Calculated properties

Formula; Symmetry; Method; V/N [A^3/atom]
Cu2 In2 Pt2 Ti1 Zr1; P-4m2, #115; DFT-HSE06; 16.5
As1 O1 Y1 Zn1; R-3m, #166; DFT-r2SCAN; 17.4